compound & case & theory & remark & result \\
\hline
Σ7 (312) twin boundary in B20 CoSi & - & GGA-PBEsol & not checked against measurements & ideal work of separation 4.22 J/m^2 \\
Σ3 (110)/(114)[1-10] ATGB in fcc Cu & - & GGA-PBEsol & not checked against measurements & ideal work of separation 3.41 J/m^2 \\
Σ11 [1-10](332) symmetrical tilt grain boundary in fcc iridium & - & RPBE & not checked against measurements & ideal work of separation 3.28 J/m^2 \\
Σ51 (1 1 10)[1-10] symmetric tilt grain boundary in bcc W & - & RPBE & not checked against measurements & ideal work of separation 5.38 J/m^2 \\
CsCl-type NiAl(110)/3.4 N atoms per nm²/CsCl-type NiAl(110) junction & listed from the bottom up, close-packed rows parallel & RPBE & the same calculation in r2SCAN missed its lab check; an idealized interface & W_sep (weakest cleavage plane) 2.30 J/m^2 \\
(31-42) twin interface in Os (hcp) & - & RPBE & not checked against measurements & ideal work of separation 4.82 J/m^2 \\
interlayer of oxygen (8.2 atoms/nm²) sandwiched between the Al-terminated and Al2-terminated (110) surfaces of θ-phase CuAl2 & listed from the bottom up, close-packed rows parallel & RPBE & the same calculation in r2SCAN missed its lab check; an idealized interface; the parted faces rebuild & W_sep (weakest cleavage plane) 1.18 J/m^2 \\
Σ3 (77-5)/(-1 -1 11)[1-10] ATGB in fcc Al & - & GGA-PBEsol & not checked against measurements & ideal work of separation 1.78 J/m^2 \\
Σ27 (115)[1-10] symmetric tilt grain boundary in fluorite CoSi2 & - & GGA-PBEsol & not checked against measurements; may include another fault beside the boundary; a lower structure may exist & ideal work of separation 4.02 J/m^2 \\
Σ5 [001] symmetric tilt GB with (310) boundary plane in fcc Ag & - & r²SCAN & not checked against measurements & ideal work of separation 1.64 J/m^2 \\
Σ65 (810)[001] symmetric tilt grain boundary in fcc Rh & - & GGA-PBEsol & not checked against measurements & ideal work of separation 4.23 J/m^2 \\
Σ3 (111)[1-10] symmetric tilt grain boundary in rock-salt HfN & - & r²SCAN & not checked against measurements & ideal work of separation 5.15 J/m^2 \\
the bcc Mo(110) / 12.5 B atoms per nm² / bcc Mo(110) junction & listed from the bottom up, close-packed rows parallel & RPBE & the same calculation in r2SCAN missed its lab check; an idealized interface & W_sep (weakest cleavage plane) 4.56 J/m^2 \\
Σ11 (110) twist grain boundary in bcc Ta & - & r²SCAN & not checked against measurements; the work of separation may be too high & ideal work of separation 4.43 J/m^2 \\
the Σ3 (112)[1-10] symmetric tilt grain boundary in rock-salt ZrN & - & RPBE & not checked against measurements & ideal work of separation 2.07 J/m^2 \\
CsCl-type RuAl(110)/3.2 N atoms per nm²/CsCl-type RuAl(110) junction & listed from the bottom up, close-packed rows parallel & r²SCAN & this method missed its lab check; an idealized interface; it has moments that may be an artifact; a lower structure may exist & W_sep (weakest cleavage plane) 4.20 J/m^2 \\